First-principles data

According to r²SCAN, MgGaF$_5$ (space group P2$_1$2$_1$2$_1$) has a gallium 4s occupation number per atom of 0.4, a barycentre of the filled part of the Ga 4s band referenced to the valence band edge E$_v$ of -5.08 eV, a gallium 4p occupation number per atom of 0.6, a barycentre of the filled part of the Ga 4p band referenced to the valence band edge E$_v$ of -3.02 eV, a fluorine 2p occupation number per atom of 5.7 and a barycentre of the filled part of the F 2p band referenced to the valence band edge E$_v$ of -1.59 eV.